Mg3Rh3In (space group No. 166) / r2SCAN+SOC / volume: 17.1 Å³/atom
Hf2VMoGa2 (space group No. 115) / WC / density of states within about 0.4 eV of the Fermi level: 0.661 states/eV per atom
BaPdO3 (space group No. 182) / r2SCAN / calculated band gap: 1.92 eV
ThCr2Si2-type GdIr2Si2, -1% isotropic strain within the (001) plane / LDA+U / density of states within about 0.4 eV of the Fermi level: 0.346 states/eV per atom / largest spin moment on one atom: 6.936 μB
Ba2Ga3Si (space group No. 191), -3% (11-20) biaxial strain, out-of-plane dimension fixed / r2SCAN (remark: without LO-TO splitting) / top optical phonon: 344 cm-1
HgZn3S2Se2 (space group No. 25) / r2SCAN / calculated smallest direct gap: 1.135 eV
W2Mo4RuAg (space group No. 47) / optPBE-vdW / volume: 16.0 Å³/atom
CsYBiH (space group P3m1) / r2SCAN+D3(BJ)-ATM (remark: doubtful) / hole mass (harmonic mean over directions): 1.169 m_e
beta-lutetium pyrosilicate / r2SCAN+D3(BJ)-ATM / highest zone-centre vibration of the computed cell: 1112 cm⁻¹
Pt2Pd2CoNi3 (space group No. 12) / PBEsol / energy of formation: -0.02 eV/atom
Ga2AlN3 (space group No. 44), -1% isotropic strain within the (001) plane / PET-OMAD-S (machine-learned potential) / energy relative to the unstrained cell: 1.826 meV/atom / mean in-plane stress, positive in tension: -2.673 GPa
MgCd2ZnS4 (space group No. 6) / r2SCAN / lowest optical phonon at the zone centre (negative if imaginary): 43.31 cm⁻¹ / mean electronic relative permittivity: 4.931 / long-wavelength refractive index (mean over directions): 2.220
Ta2NbIr (space group No. 225) / PBEsol / volume: 16.4 Å³/atom
VMnAl (space group No. 107) / PBEsol (remark: without LO-TO splitting) / top optical phonon: 417 cm-1
Ba2Zn2OSe2F2 (space group I4/mmm) / r2SCAN / volume: 19.3 Å³/atom
ThCr2Si2-type BaRu2As2 / r2SCAN / resistivity times mean free path, ρλ (along c): 38.07 10⁻¹⁶ Ω m²